Computed values

Crystal	Symmetry	System	Theory	Remark	Total spin magnetic moment of the cell [Bohr magnetons]	Maximum local spin moment [Bohr magnetons]
Ga₃In₂Sb₅	P1	V_In⁰ center (site 1 of 2), 30-atom cell	DFT (PBE)	doubtful: the moment doesn't fit the electron count, so bands are partly filled on this k-mesh	0.553	0.046
InTe	-	Cd_In center in a sheet, 1 in 18	DFT (LDA)	doubtful: a missing or small moment may come from starting with too little spin, or none	0.000	0.000